Computed values

With MACE-MPA-0 (machine-learned potential), we obtain for MnFeAl2 intermetallic (P4/mmm) (under biaxial strain of +2% in the (100) plane, other dimensions fixed) (remark: without LO-TO splitting) a highest-frequency Γ mode without LO–TO splitting of 293 cm⁻¹.